Q: What does BEEF-vdW give for Mg4HfZr3Cu3AgIn4 (R3m, No. 160) (remark: doubtful)?
A: The mean density of states in a window of roughly ±0.4 eV centred on EF is 0.544 states/eV per atom.

Task: estimate the BEEF-vdW result for the neutral fluorine interstitial in W3SnS7Se (P3m1, No. 156) (36-atom supercell).
Answer: mean density of states in a window of roughly ±0.4 eV centred on EF 0.128 states/eV per atom

Task: estimate the LDA result for Mn3FeCo4 (Pmm2, No. 25).
Answer: mean density of states in a window of roughly ±0.4 eV centred on EF 1.382 states/eV per atom, spin polarization ratio near the Fermi energy 11.23 % and maximum spin magnetic moment on a single atom 1.257 μB

Task: estimate the HSE03 result for La substituting for Ti in δ′-Ti2N (I41/amd) (1 in 20).
Answer: mean density of states in a window of roughly ±0.4 eV centred on EF 0.401 states/eV per atom

Task: estimate the r²SCAN result for a neutral strontium self-interstitial in Sr4PtPd5P6 (Immm, No. 71) (32-atom supercell).
Answer: mean density of states in a window of roughly ±0.4 eV centred on EF 0.314 states/eV per atom

Q: What does HSE06 give for SrPd3P (Pm, No. 6)?
A: The mean density of states in a window of roughly ±0.4 eV centred on EF is 0.294 states/eV per atom.

Task: estimate the HSE06+D3(BJ) result for HfNbS2Te2 (Cm) (remark: doubtful: the average over energy may be far from the value at the Fermi level itself, and can even change the other way).
Answer: mean density of states in a window of roughly ±0.4 eV centred on EF 0.386 states/eV per atom

Q: What does OFR2 give for an aluminum-for-zinc substitution (next to 8 Sc and 6 Zn) in Sc5FeZn4 (P4/mmm, No. 123) (substituted fraction x = 1/16)?
A: The mean density of states in a window of roughly ±0.4 eV centred on EF is 0.740 states/eV per atom.

Task: estimate the r²SCAN result for a tin-for-zinc substitution in Mg3Y3AgCuZn (P3, No. 143) (substituted fraction x = 1/6).
Answer: mean density of states in a window of roughly ±0.4 eV centred on EF 0.750 states/eV per atom

Task: estimate the HSE06 result for Ga substituting for In (site 1 of 3) in Y2PdIn8 (P4/mmm) (1 in 24).
Answer: mean density of states in a window of roughly ±0.4 eV centred on EF 0.304 states/eV per atom

Q: What does r²SCAN give for Mg3Hf2TaN6 (C2/m, No. 12)?
A: The mean density of states in a window of roughly ±0.4 eV centred on EF is 0.160 states/eV per atom.

Task: estimate the r²SCAN result for HfZr2Ti3N6 (P2/m).
Answer: mean density of states in a window of roughly ±0.4 eV centred on EF 0.423 states/eV per atom

Q: What does BEEF-vdW give for a phosphorus-for-carbon substitution in Sc8C2N3 (C2/m, No. 12) (substituted fraction x = 1/4)?
A: The mean density of states in a window of roughly ±0.4 eV centred on EF is 0.533 states/eV per atom.

Task: estimate the r2SCAN+SOC result for Ti2Ag (I4/mmm, No. 139).
Answer: mean density of states in a window of roughly ±0.4 eV centred on EF 0.733 states/eV per atom

Task: estimate the HSE06 result for YRh5SnP2 (P4/mmm, No. 123).
Answer: mean density of states in a window of roughly ±0.4 eV centred on EF 0.254 states/eV per atom

Task: estimate the r2SCAN+rVV10 result for Al substituting for Ga (next to 8 Ga and 4 Hf) in HfZrGa6 (P4/mmm) (1 in 24).
Answer: mean density of states in a window of roughly ±0.4 eV centred on EF 0.374 states/eV per atom

Task: estimate the MS-PBEl result for B2 NiAl.
Answer: mean density of states in a window of roughly ±0.4 eV centred on EF 0.421 states/eV per atom

Q: What does r²SCAN give for La3Ga6SiGe5 (R3)?
A: The mean density of states in a window of roughly ±0.4 eV centred on EF is 0.319 states/eV per atom and the LaGa2Ge2–LaGa2Si2 mixing energy (P-3m1 endmembers as reference) is -0.336 meV/atom.

Task: estimate the MVS result for a cadmium-for-iridium substitution in IrAl3 (P63/mmc, No. 194) (with 12.5% cadmium).
Answer: mean density of states in a window of roughly ±0.4 eV centred on EF 0.225 states/eV per atom

Task: estimate the mBEEF result for In3S4 (I41/amd).
Answer: mean density of states in a window of roughly ±0.4 eV centred on EF 0.335 states/eV per atom

Q: What does mBEEF give for Nb8TaIr23 (P4/mmm, No. 123)?
A: The mean density of states in a window of roughly ±0.4 eV centred on EF is 0.446 states/eV per atom.

Task: estimate the TPSS result for a neutral missing rhodium atom (5-fold site) in ZrRh6Ge4 (P-6m2, No. 187) (33-atom supercell).
Answer: mean density of states in a window of roughly ±0.4 eV centred on EF 0.463 states/eV per atom

Task: estimate the r²SCAN result for Ta7NbN8 (P-6m2, No. 187).
Answer: mean density of states in a window of roughly ±0.4 eV centred on EF 0.160 states/eV per atom and NbN–TaN mixing energy (P63/mmc endmembers as reference) -1.993 meV/atom

Q: What does vdW-DF3-opt2 give for a neutral missing tantalum atom in LaTa6Sn6 (P6/mmm, No. 191) (26-atom supercell)?
A: The mean density of states in a window of roughly ±0.4 eV centred on EF is 0.532 states/eV per atom.